Relaxed structures from a DFT study of Sb on Al's site at the Sb core of the 90° Shockley partial in AlSb (F-43m)

They can include metastable forms and reference structures, such as a clean host or a free molecule. Learned potentials proposed many of the starting structures, and made any amorphous part.

The defect in the dipole's cell (Al287Sb289, charge -2), relaxed in r2SCAN:
576
Lattice="21.3824 -21.4636 0.0156 23.9224 21.4636 -0.0279 0 0 17.4789" pbc="T T T"
Sb 22.259 -18.345 0.013
Al 24.755 -17.445 0.015
Sb 24.639 -14.77 0.007
Al 19.621 -13.843 0.008
Sb 11.959 -11.185 0.013
Sb 19.567 -11.163 0.006
Al 22.092 -10.279 0.004
Sb 22.112 -7.602 0.006
Al 32.082 -6.808 0.013
Al 9.366 -6.681 0.014
Al 24.636 -6.709 0.003
Sb 32.088 -4.177 0.025
Sb 39.422 -4.058 0.021
Sb 9.271 -4 0.018
Sb 24.748 -4.033 0.001
Al 4.175 -3.133 0.014
Al 19.775 -3.123 -0.001
Al 27.276 -3.134 0.002
Sb 20.149 -0.462 -0.005
Al 30.351 0.312 0.015
Al 1.257 0.447 0.03
Sb 30.742 3.003 -0.012
Sb 23.037 3.121 -0.001
Sb 15.641 3.266 -0.008
Al 33.367 3.821 -0.002
Al 25.588 4.015 0.005
Al 18.131 4.094 0.003
Sb 33.364 6.563 0.017
Sb 25.699 6.696 -0.001
Sb 18.203 6.751 0.005
Al 20.706 7.626 -0.001
Al 28.245 7.564 0.008
Al 35.885 7.565 -0.011
Sb 13.211 10.269 -0.015
Sb 20.721 10.294 0.002
Sb 28.272 10.253 -0.001
Al 30.806 11.145 0.009
Al 15.702 11.176 0.027
Al 23.229 11.186 -0.006
Sb 30.771 13.836 -0.007
Sb 23.182 13.862 -0.008
Al 18.148 14.734 0.003
Al 25.696 14.749 -0.011
Sb 25.582 17.426 -0.017
Al 20.516 18.332 -0.012
Al 34.521 -3.144 0.087
Sb 3.803 -0.463 0.097
Al 8.667 0.426 0.062
Sb 15.654 13.844 0.073
Al 15.088 0.68 0.319
Al 12.729 0.666 1.404
Sb 13.312 -3.898 2.017
Al 13.252 -6.604 2.114
Sb 38.058 -0.456 2.089
Al 26.442 0.436 2.129
Sb 11.946 3.176 2.058
Al 7.079 4.077 2.139
Al 14.391 4.157 2.148
Al 9.487 7.644 2.119
Sb 18.499 -18.316 2.195
Al 21.011 -17.426 2.199
Sb 20.881 -14.752 2.193
Sb 28.378 -14.726 2.168
Al 23.392 -13.866 2.191
Al 15.809 -13.845 2.193
Sb 15.768 -11.154 2.185
Sb 23.334 -11.194 2.188
Sb 30.837 -11.168 2.165
Al 10.693 -10.251 2.203
Al 18.304 -10.262 2.194
Al 25.841 -10.297 2.189
Al 33.355 -10.323 2.183
Sb 33.329 -7.676 2.192
Sb 18.326 -7.578 2.2
Sb 25.847 -7.633 2.189
Sb 10.702 -7.535 2.194
Al 28.356 -6.759 2.183
Al 20.868 -6.697 2.193
Sb 28.417 -4.105 2.185
Sb 5.493 -4.011 2.206
Sb 20.989 -4.019 2.2
Al 30.899 -3.184 2.188
Al 8.017 -3.051 2.242
Al 15.955 -3.068 2.158
Al 23.534 -3.118 2.187
Al 38.171 -3.15 2.205
Sb 31.475 -0.617 2.207
Sb 23.875 -0.452 2.178
Al 19.03 0.449 2.215
Al 42.82 0.48 2.165
Sb 4.62 3.11 2.183
Sb 19.299 3.124 2.186
Sb 26.862 3.101 2.173
Sb 34.79 3.063 2.215
Al 29.473 3.931 2.183
Al 21.813 4.027 2.186
Al 37.339 3.999 2.18
Sb 29.527 6.635 2.18
Sb 21.93 6.704 2.182
Sb 37.202 6.688 2.171
Sb 14.456 6.799 2.181
Al 32.089 7.497 2.205
Al 16.963 7.633 2.187
Al 24.45 7.603 2.181
Sb 32.102 10.221 2.185
Sb 16.964 10.292 2.197
Sb 24.484 10.284 2.179
Al 19.462 11.183 2.184
Al 27.009 11.175 2.179
Sb 19.413 13.852 2.182
Sb 26.978 13.859 2.176
Al 21.91 14.75 2.175
Al 29.504 14.767 2.179
Sb 21.79 17.423 2.166
Al 24.284 18.324 2.163
Sb 23.954 20.999 2.17
Al 35.778 -6.666 2.259
Sb 35.668 -3.974 2.349
Sb 16.538 -0.449 2.251
Al 5.12 0.453 2.256
Sb 7.718 -0.375 2.414
Sb 35.276 0.214 2.438
Sb 12.769 -0.409 3.932
Sb 14.495 -7.525 4.337
Al 12.156 -3.006 4.261
Sb 27.565 -0.484 4.339
Al 30.122 0.313 4.27
Al 39.119 0.493 4.33
Sb 15.558 3.114 4.31
Al 10.747 4.123 4.268
Sb 10.73 6.779 4.292
Sb 22.266 -18.341 4.385
Al 24.765 -17.441 4.385
Sb 24.638 -14.77 4.377
Sb 17.098 -14.737 4.379
Al 19.62 -13.851 4.38
Al 27.136 -13.871 4.369
Sb 11.958 -11.201 4.381
Sb 19.569 -11.174 4.374
Sb 27.076 -11.208 4.369
Al 22.092 -10.288 4.374
Al 29.579 -10.327 4.356
Al 14.483 -10.236 4.362
Sb 29.56 -7.681 4.369
Sb 22.112 -7.613 4.373
Al 32.074 -6.861 4.379
Al 17.058 -6.658 4.383
Al 24.631 -6.713 4.372
Al 9.446 -6.558 4.384
Sb 32.028 -4.242 4.359
Sb 39.45 -4.051 4.371
Sb 17.149 -3.97 4.393
Sb 24.738 -4.041 4.372
Sb 9.477 -3.824 4.39
Al 4.145 -3.144 4.378
Al 19.738 -3.106 4.381
Al 27.26 -3.148 4.364
Sb 3.791 -0.47 4.376
Sb 41.644 -0.445 4.359
Al 15.267 0.427 4.409
Al 1.266 0.453 4.364
Al 22.679 0.453 4.393
Sb 30.715 2.977 4.376
Sb 23.048 3.12 4.366
Sb 38.629 3.142 4.381
Sb 8.253 3.253 4.357
Al 18.059 4.018 4.361
Al 25.598 4.015 4.351
Al 41.15 4.049 4.361
Sb 33.364 6.514 4.383
Sb 18.17 6.695 4.366
Sb 25.713 6.701 4.357
Al 35.88 7.545 4.362
Al 20.678 7.592 4.364
Al 28.258 7.582 4.35
Al 13.223 7.656 4.361
Sb 13.209 10.302 4.367
Sb 20.706 10.266 4.361
Sb 28.297 10.279 4.355
Al 15.71 11.18 4.37
Al 23.214 11.169 4.362
Al 30.836 11.189 4.355
Sb 15.671 13.841 4.381
Sb 23.171 13.846 4.358
Sb 30.838 13.902 4.353
Al 18.16 14.742 4.366
Al 25.682 14.737 4.356
Sb 25.56 17.413 4.35
Al 20.539 18.338 4.353
Sb 20.123 -0.444 4.455
Al 33.37 3.749 4.452
Al 34.392 -3.128 4.596
Al 8.833 0.663 4.698
Sb 33.756 -0.531 5.107
Al 11.191 0.654 5.782
Sb 11.923 3.167 6.433
Sb 15.769 -11.153 6.543
Sb 30.833 -11.185 6.539
Al 13.246 -6.604 6.542
Sb 13.3 -3.896 6.535
Sb 31.217 -0.707 6.47
Sb 37.906 -0.489 6.463
Al 26.419 0.459 6.529
Al 42.862 0.469 6.539
Sb 26.837 3.12 6.542
Al 14.415 4.045 6.508
Al 21.801 4.013 6.545
Al 29.423 3.978 6.513
Sb 14.443 6.713 6.526
Sb 21.923 6.695 6.547
Sb 29.511 6.67 6.537
Al 32.073 7.527 6.534
Al 9.489 7.623 6.494
Al 16.942 7.608 6.544
Al 24.447 7.589 6.541
Sb 32.094 10.242 6.537
Sb 16.953 10.276 6.55
Sb 24.478 10.271 6.543
Al 19.459 11.159 6.544
Al 27.005 11.157 6.539
Sb 19.421 13.826 6.536
Sb 26.966 13.839 6.537
Al 21.913 14.744 6.544
Al 29.489 14.74 6.531
Sb 21.801 17.419 6.536
Al 24.296 18.326 6.541
Sb 24.018 21.008 6.548
Sb 18.497 -18.33 6.579
Al 21.009 -17.433 6.576
Sb 20.877 -14.758 6.569
Sb 28.372 -14.725 6.571
Al 23.389 -13.871 6.565
Al 15.806 -13.841 6.559
Sb 23.33 -11.198 6.562
Al 10.692 -10.254 6.561
Al 18.305 -10.27 6.557
Al 25.838 -10.303 6.552
Al 33.34 -10.32 6.569
Sb 33.325 -7.677 6.575
Sb 18.333 -7.591 6.552
Sb 25.838 -7.639 6.559
Sb 10.699 -7.538 6.564
Al 28.349 -6.776 6.555
Al 35.819 -6.799 6.603
Al 20.872 -6.705 6.557
Sb 35.765 -4.152 6.629
Sb 28.387 -4.124 6.565
Sb 5.466 -4.046 6.552
Sb 20.994 -4.031 6.554
Al 30.896 -3.324 6.554
Al 38.196 -3.165 6.55
Al 7.977 -3.076 6.555
Al 23.535 -3.125 6.557
Al 15.91 -3.035 6.601
Sb 23.893 -0.461 6.564
Al 4.902 0.44 6.605
Al 18.814 0.458 6.624
Sb 4.612 3.117 6.559
Sb 19.272 3.116 6.552
Al 37.303 4.016 6.579
Al 7.08 4.079 6.569
Sb 37.204 6.701 6.55
Sb 7.388 -0.454 6.651
Sb 34.789 3.043 6.679
Sb 16.205 -0.363 6.77
Al 35.406 0.408 6.941
Sb 11.155 -0.435 8.293
Al 11.786 -3.035 8.622
Al 39.116 0.413 8.639
Al 10.758 4.101 8.63
Sb 24.647 -14.763 8.75
Sb 17.077 -14.75 8.749
Al 27.132 -13.823 8.742
Sb 19.559 -11.174 8.748
Sb 27.09 -11.162 8.74
Al 14.49 -10.267 8.732
Al 22.085 -10.284 8.746
Al 29.602 -10.289 8.724
Sb 14.527 -7.573 8.705
Sb 22.107 -7.606 8.749
Sb 29.61 -7.627 8.737
Al 9.364 -6.679 8.75
Al 17.08 -6.692 8.74
Al 24.631 -6.708 8.745
Sb 39.457 -4.113 8.712
Sb 17.205 -4.015 8.735
Al 19.769 -3.123 8.743
Al 27.266 -3.128 8.742
Sb 20.146 -0.461 8.739
Sb 27.641 -0.461 8.698
Sb 41.648 -0.468 8.707
Al 30.205 0.434 8.655
Al 22.676 0.458 8.731
Sb 8.317 3.113 8.721
Sb 23.034 3.124 8.736
Sb 30.686 3.085 8.707
Sb 38.605 3.075 8.748
Sb 15.643 3.265 8.729
Al 25.584 4.019 8.728
Al 41.12 4.032 8.738
Al 18.132 4.098 8.737
Sb 33.328 6.629 8.741
Sb 25.697 6.699 8.732
Sb 10.721 6.753 8.675
Sb 18.201 6.756 8.734
Al 13.226 7.605 8.71
Al 20.707 7.625 8.734
Al 28.243 7.569 8.728
Al 35.87 7.565 8.73
Sb 13.214 10.254 8.718
Sb 20.72 10.293 8.734
Sb 28.269 10.256 8.729
Al 15.714 11.137 8.746
Al 30.805 11.145 8.726
Al 23.23 11.18 8.731
Sb 30.77 13.836 8.723
Sb 23.183 13.855 8.73
Al 18.169 14.691 8.722
Al 25.698 14.743 8.728
Sb 25.585 17.419 8.725
Al 20.534 18.315 8.72
Sb 22.271 -18.345 8.76
Al 24.764 -17.44 8.758
Al 19.604 -13.855 8.752
Sb 11.954 -11.185 8.754
Al 32.125 -6.767 8.76
Sb 32.171 -4.104 8.755
Sb 9.271 -3.999 8.755
Sb 24.74 -4.031 8.751
Al 4.177 -3.139 8.756
Sb 3.819 -0.467 8.846
Al 1.28 0.448 8.791
Al 8.667 0.423 8.801
Al 33.306 3.92 8.77
Sb 15.678 13.793 8.772
Al 34.692 -3.284 8.889
Al 15.091 0.679 9.056
Sb 35.229 -0.686 9.382
Al 12.731 0.664 10.141
Sb 37.851 -0.65 10.729
Sb 13.311 -3.894 10.757
Sb 11.948 3.173 10.796
Sb 18.508 -18.329 10.933
Al 21.016 -17.425 10.939
Sb 20.882 -14.751 10.932
Sb 28.375 -14.732 10.908
Al 15.754 -13.895 10.931
Al 23.394 -13.859 10.93
Sb 15.745 -11.19 10.924
Sb 23.343 -11.185 10.926
Sb 30.828 -11.186 10.904
Al 33.347 -10.363 10.918
Al 18.285 -10.283 10.933
Al 25.851 -10.28 10.927
Al 10.691 -10.238 10.939
Sb 33.328 -7.723 10.925
Sb 18.317 -7.593 10.94
Sb 25.869 -7.61 10.925
Sb 10.7 -7.525 10.932
Al 20.859 -6.705 10.934
Al 28.383 -6.726 10.918
Al 13.251 -6.599 10.853
Sb 28.47 -4.053 10.918
Sb 5.494 -4.018 10.947
Sb 20.981 -4.023 10.943
Al 38.245 -3.286 10.924
Al 30.989 -3.192 10.932
Al 15.954 -3.064 10.899
Al 23.525 -3.117 10.932
Sb 31.264 -0.513 10.861
Sb 23.865 -0.448 10.931
Al 26.424 0.456 10.892
Al 42.807 0.464 10.903
Sb 4.625 3.105 10.924
Sb 19.3 3.131 10.926
Sb 26.836 3.119 10.916
Al 37.182 3.874 10.913
Al 21.816 4.031 10.928
Al 29.426 3.977 10.919
Al 7.081 4.071 10.88
Al 14.393 4.153 10.886
Sb 37.137 6.602 10.907
Sb 21.929 6.709 10.923
Sb 29.509 6.671 10.919
Sb 14.458 6.793 10.919
Al 9.483 7.629 10.858
Al 16.967 7.624 10.925
Al 24.452 7.602 10.922
Al 32.063 7.553 10.935
Sb 16.967 10.28 10.935
Sb 24.483 10.283 10.921
Sb 32.09 10.261 10.92
Al 19.466 11.171 10.924
Al 27.011 11.169 10.919
Sb 19.417 13.837 10.923
Sb 26.978 13.854 10.917
Al 21.912 14.739 10.916
Al 29.505 14.759 10.917
Sb 21.791 17.411 10.908
Al 24.284 18.317 10.905
Sb 23.947 20.992 10.914
Al 35.824 -6.867 11.008
Al 8.017 -3.054 10.982
Sb 16.54 -0.445 10.993
Al 5.13 0.45 11.002
Al 19.031 0.455 10.958
Sb 34.53 3.023 10.995
Sb 35.791 -4.229 11.092
Sb 7.725 -0.378 11.156
Al 33.73 0.442 11.237
Sb 12.768 -0.407 12.671
Al 12.156 -3.004 13.001
Sb 41.532 -0.459 13.04
Al 38.946 0.44 12.995
Al 10.747 4.115 13.008
Sb 10.729 6.769 13.03
Sb 22.275 -18.343 13.12
Al 24.771 -17.439 13.122
Sb 17.078 -14.758 13.108
Sb 24.64 -14.768 13.114
Al 19.606 -13.862 13.113
Al 27.137 -13.87 13.108
Sb 11.958 -11.186 13.115
Sb 19.565 -11.182 13.111
Sb 27.077 -11.205 13.107
Al 22.09 -10.289 13.11
Al 29.58 -10.327 13.093
Al 14.483 -10.231 13.097
Sb 29.563 -7.677 13.103
Sb 22.118 -7.611 13.109
Sb 14.496 -7.521 13.074
Al 32.082 -6.884 13.105
Al 17.057 -6.657 13.121
Al 24.638 -6.705 13.108
Al 9.446 -6.556 13.125
Sb 32.078 -4.255 13.098
Sb 39.463 -4.091 13.144
Sb 17.148 -3.968 13.133
Sb 24.756 -4.031 13.105
Sb 9.477 -3.823 13.132
Al 4.144 -3.149 13.12
Al 19.735 -3.103 13.122
Al 27.282 -3.131 13.102
Sb 3.79 -0.475 13.115
Sb 27.593 -0.462 13.094
Al 1.264 0.45 13.1
Al 15.266 0.429 13.15
Al 30.129 0.415 13.06
Al 22.679 0.458 13.146
Sb 15.559 3.117 13.052
Sb 23.048 3.125 13.113
Sb 30.677 3.067 13.126
Sb 38.585 3.107 13.076
Sb 8.254 3.248 13.097
Al 18.059 4.022 13.104
Al 25.597 4.021 13.111
Al 41.119 4.025 13.074
Sb 33.326 6.64 13.142
Sb 18.169 6.699 13.113
Sb 25.712 6.705 13.106
Al 13.223 7.641 13.101
Al 20.678 7.595 13.109
Al 28.257 7.585 13.112
Al 35.874 7.564 13.092
Sb 13.21 10.284 13.106
Sb 20.703 10.27 13.111
Sb 28.296 10.28 13.104
Al 15.723 11.126 13.133
Al 23.213 11.167 13.107
Al 30.833 11.196 13.109
Sb 23.168 13.844 13.105
Sb 30.837 13.906 13.099
Al 18.169 14.707 13.119
Al 25.681 14.733 13.099
Sb 25.557 17.409 13.094
Al 20.534 18.332 13.09
Sb 20.123 -0.44 13.199
Al 33.296 3.936 13.176
Sb 15.694 13.772 13.173
Al 34.518 -3.311 13.254
Al 8.836 0.66 13.441
Sb 34.049 -0.693 13.628
Al 11.192 0.654 14.525
Sb 31.391 -0.668 15.134
Sb 37.931 -0.507 15.229
Al 42.802 0.461 15.229
Sb 11.924 3.167 15.175
Al 9.488 7.619 15.23
Sb 18.492 -18.331 15.287
Al 21.007 -17.435 15.3
Sb 20.876 -14.758 15.3
Sb 28.371 -14.727 15.308
Al 23.389 -13.869 15.3
Al 15.813 -13.833 15.291
Sb 23.333 -11.193 15.298
Sb 30.83 -11.19 15.276
Sb 15.773 -11.146 15.277
Al 18.31 -10.266 15.293
Al 25.841 -10.294 15.289
Al 33.339 -10.329 15.302
Al 10.694 -10.25 15.304
Sb 33.316 -7.688 15.313
Sb 18.338 -7.587 15.288
Sb 25.85 -7.627 15.293
Sb 10.7 -7.536 15.305
Al 28.362 -6.755 15.289
Al 20.877 -6.702 15.293
Al 13.247 -6.602 15.28
Sb 28.424 -4.093 15.29
Sb 5.466 -4.047 15.295
Sb 21.001 -4.027 15.288
Sb 13.3 -3.894 15.275
Al 30.947 -3.3 15.282
Al 38.179 -3.187 15.306
Al 7.977 -3.076 15.296
Al 23.545 -3.122 15.292
Al 15.909 -3.033 15.34
Sb 23.916 -0.459 15.306
Al 4.902 0.439 15.342
Al 26.452 0.454 15.305
Sb 4.612 3.116 15.298
Sb 19.271 3.118 15.295
Sb 26.842 3.119 15.301
Sb 34.785 3.086 15.297
Al 14.415 4.046 15.25
Al 21.8 4.016 15.292
Al 29.428 3.971 15.321
Al 37.299 4.043 15.271
Al 7.08 4.078 15.308
Sb 14.443 6.715 15.271
Sb 21.922 6.697 15.292
Sb 29.513 6.666 15.303
Sb 37.208 6.722 15.274
Al 32.066 7.549 15.33
Al 16.943 7.604 15.3
Al 24.446 7.591 15.29
Sb 16.954 10.27 15.326
Sb 24.479 10.272 15.289
Sb 32.092 10.257 15.301
Al 19.457 11.164 15.299
Al 27.005 11.157 15.289
Sb 19.414 13.834 15.307
Sb 26.966 13.839 15.282
Al 29.49 14.739 15.279
Al 21.907 14.751 15.289
Sb 21.789 17.429 15.284
Al 24.287 18.329 15.28
Sb 23.977 21.009 15.263
Al 35.81 -6.808 15.358
Sb 35.747 -4.161 15.427
Sb 7.387 -0.454 15.393
Al 18.81 0.46 15.366
Sb 16.202 -0.361 15.511
Al 35.481 0.483 15.473
Sb 11.155 -0.436 17.035
Sb 14.53 -7.57 17.442
Al 11.786 -3.036 17.363
Sb 27.722 -0.482 17.436
Sb 41.65 -0.448 17.443
Al 39.144 0.507 17.356
Sb 38.632 3.15 17.443
Al 10.759 4.107 17.37
Sb 10.722 6.76 17.415
Sb 17.097 -14.727 17.481
Al 27.125 -13.834 17.48
Sb 27.076 -11.177 17.478
Al 14.496 -10.264 17.468
Al 29.586 -10.31 17.461
Sb 29.575 -7.659 17.475
Al 17.084 -6.69 17.476
Sb 17.209 -4.013 17.472
Sb 34.094 -0.5 17.464
Al 22.679 0.455 17.466
Sb 8.317 3.116 17.462
Al 41.153 4.057 17.452
Al 13.226 7.618 17.453
